Simulation summary

## CCl2Br + F⁺ + 2e⁻ channel in the electron ionization of gas-phase CFCl2Br
ωB97M-V//ωB97X-D3(BJ) results
thermochemical threshold at 0 K: 21.95 eV

## gas-phase ion-pair formation e⁻ + MoCpH → MoCp⁺ + H⁻ + e⁻
B2GP-PLYP-D3(BJ)//ωB97X-D3(BJ) results
remark: not checked against measurements; a ground state's spin is unsure
thermochemical threshold at 0 K: 8.30 eV

## reaction AuF3(g) + e⁻ → AuF2(g) + F⁻(g)
PBE0-D3(BJ)//ωB97X-D3(BJ) results
remark: not checked against measurements
thermochemical threshold at 0 K: -1.53 eV

## the gas-phase dissociative electron attachment e⁻ + AlOCl2 → AlOCl + Cl⁻
CCSD(T)//ωB97X-D3(BJ) results
remark: not checked against measurements
thermochemical threshold at 0 K: -0.35 eV

## gas-phase dissociative ionization e⁻ + Zr(iPr)Cl3 → Zr(iPr)Cl2⁺ + Cl + 2 e⁻
r²SCAN-D4//ωB97X-D3(BJ) results
remark: not checked against measurements
thermochemical threshold at 0 K: 11.60 eV

## gas-phase ion-pair formation e⁻ + MoO(OEt) → MoO⁻ + OEt⁺ (rearranged) + e⁻
B2GP-PLYP-D3(BJ)//ωB97X-D3(BJ) results
remark: not checked against measurements; a ground state's spin is unsure
thermochemical threshold at 0 K: 9.89 eV

## the gas-phase ion-pair formation e⁻ + CrO2(OH) → CrO2⁺ + OH⁻ + e⁻
ωB97M-V//ωB97X-D3(BJ) results
remark: not checked against measurements; the double hybrid and the other functionals disagree
thermochemical threshold at 0 K: 12.01 eV

## reaction CH2I2(g) + e⁻ → CHI2⁻(g) + H(g)
B2GP-PLYP-D3(BJ)//ωB97X-D3(BJ) results
remark: not checked against measurements
thermochemical threshold at 0 K: 2.18 eV

## NF3 + O⁺ + 2e⁻ channel in the electron ionization of gas-phase F3NO
CCSD(T)//ωB97X-D3(BJ) results
remark: not checked against measurements
thermochemical threshold at 0 K: 16.30 eV

## gas-phase dissociative ionization e⁻ + HfMeF2 → HfF2⁺ + CH3 + 2 e⁻
ωB97M-V//ωB97X-D3(BJ) results
remark: not checked against measurements
thermochemical threshold at 0 K: 10.73 eV

## the gas-phase dissociative electron attachment e⁻ + Si(CH2tBu)Cl3 → SiCl3⁻ + CH2tBu
PBE0-D3(BJ)//ωB97X-D3(BJ) results
remark: not checked against measurements
thermochemical threshold at 0 K: 0.90 eV

## dissociative electron ionisation of isolated SiCl3(SH) (products: SiCl3, SH⁺, 2 e⁻)
PBE0-D3(BJ)//ωB97X-D3(BJ) results
remark: not checked against measurements
thermochemical threshold at 0 K: 14.06 eV

## CdH⁺ + H + 2e⁻ channel in electron ionization of gaseous CdH2
PBE0-D3(BJ)//ωB97X-D3(BJ) results
remark: not checked against measurements
thermochemical threshold at 0 K: 10.53 eV

## gas-phase DEA channel TaCl5(thf) + e⁻ → TaCl5⁻ + THF, thf: tetrahydrofuran
r²SCAN-D4//ωB97X-D3(BJ) results
remark: not checked against measurements
thermochemical threshold at 0 K: -1.28 eV

## CrF2⁺ + F + 2e⁻ channel in electron ionization of gaseous CrF3
ωB97M-V//ωB97X-D3(BJ) results
remark: not checked against measurements
thermochemical threshold at 0 K: 14.32 eV

## gas-phase dissociative ionization e⁻ + Mo(PMe3) → Mo + PMe3⁺ + 2 e⁻
r²SCAN-D4//ωB97X-D3(BJ) results
remark: not checked against measurements; a ground state's spin is unsure
thermochemical threshold at 0 K: 7.97 eV

## gas-phase ion-pair formation e⁻ + OsMe4 → OsMe3⁺ + CH3⁻ + e⁻
B2GP-PLYP-D3(BJ)//ωB97X-D3(BJ) results
remark: not checked against measurements
thermochemical threshold at 0 K: 10.17 eV

## SbO(OH)⁺ + O + 2e⁻ channel in electron ionization of gaseous SbO2(OH)
PBE0-D3(BJ)//ωB97X-D3(BJ) results
remark: not checked against measurements
thermochemical threshold at 0 K: 11.75 eV

## gas-phase ion-pair formation e⁻ + TiMeF3 → TiF3⁻ + CH3⁺ + e⁻
CCSD(T)//ωB97X-D3(BJ) results
remark: not checked against measurements; spin-contaminated
thermochemical threshold at 0 K: 11.34 eV

## gas-phase ion-pair formation e⁻ + GaCl(NEtMe) → GaCl⁻ + NEtMe⁺ (rearranged) + e⁻
r²SCAN-D4//ωB97X-D3(BJ) results
remark: not checked against measurements
thermochemical threshold at 0 K: 5.89 eV

## gas-phase dissociative ionization e⁻ + Cu(acac)(CNMe) → Cu(acac) + CNMe⁺ + 2 e⁻, CNMe: methyl isocyanide, acac: acetylacetonato
ωB97M-V//ωB97X-D3(BJ) results
remark: not checked against measurements
thermochemical threshold at 0 K: 13.10 eV

## the gas-phase ion-pair formation e⁻ + C2HCl3 → CHClCCl⁺ + Cl⁻ + e⁻, parent molecule: trichloroethylene
B2GP-PLYP-D3(BJ)//ωB97X-D3(BJ) results
remark: not checked against measurements
thermochemical threshold at 0 K: 8.87 eV

## gas-phase dissociative electron attachment e⁻ + Fe(CO)3(NCMe) → Fe(CO)2(NCMe)⁻ + CO, NCMe: acetonitrile
ωB97M-V//ωB97X-D3(BJ) results
remark: not checked against measurements; the double hybrid and the other functionals disagree; spin-contaminated
thermochemical threshold at 0 K: 0.62 eV

## gas-phase ion-pair formation e⁻ + AlCl(NHtBu) → AlCl⁻ + NHtBu⁺ (rearranged) + e⁻
CCSD(T)//ωB97X-D3(BJ) results
remark: not checked against measurements
thermochemical threshold at 0 K: 7.13 eV

## the gas-phase ion-pair formation e⁻ + CH2=CMeCOOMe → CH3C(CH2)CO2⁻ + CH3⁺ + e⁻, parent molecule: methyl methacrylate
ωB97M-V//ωB97X-D3(BJ) results
remark: not checked against measurements
thermochemical threshold at 0 K: 10.09 eV

## gas-phase ion-pair formation e⁻ + ZnMe(CF3) → Zn(CF3)⁻ + CH3⁺ + e⁻
B2GP-PLYP-D3(BJ)//ωB97X-D3(BJ) results
remark: not checked against measurements
thermochemical threshold at 0 K: 11.14 eV

## electron-induced dipolar dissociation of gaseous MoO(NH2) into O⁻ and Mo(NH2)⁺
B2GP-PLYP-D3(BJ)//ωB97X-D3(BJ) results
remark: not checked against measurements
thermochemical threshold at 0 K: 12.11 eV

## gas-phase ion-pair formation e⁻ + Si(NEt2)2 → Si(NEt2)⁻ + NEt2⁺ (rearranged) + e⁻
B2GP-PLYP-D3(BJ)//ωB97X-D3(BJ) results
remark: not checked against measurements; a ground state's spin is unsure
thermochemical threshold at 0 K: 8.46 eV

## the gas-phase dissociative ionization e⁻ + MoF2Cl → MoF2⁺ + Cl + 2 e⁻
CCSD(T)//ωB97X-D3(BJ) results
remark: not checked against measurements
thermochemical threshold at 0 K: 12.96 eV

## the gas-phase ion-pair formation e⁻ + ZrF2Cl → ZrFCl⁺ + F⁻ + e⁻
ωB97M-V//ωB97X-D3(BJ) results
remark: not checked against measurements
thermochemical threshold at 0 K: 10.72 eV

## the gas-phase ion-pair formation e⁻ + ZnH(OSiMe3) → Zn(OSiMe3)⁺ (rearranged) + H⁻ + e⁻
r²SCAN-D4//ωB97X-D3(BJ) results
remark: not checked against measurements
thermochemical threshold at 0 K: 8.89 eV

## the gas-phase dissociative ionization e⁻ + TiF(OH)3 → Ti(OH)3⁺ + F + 2 e⁻
ωB97M-V//ωB97X-D3(BJ) results
remark: not checked against measurements
thermochemical threshold at 0 K: 13.11 eV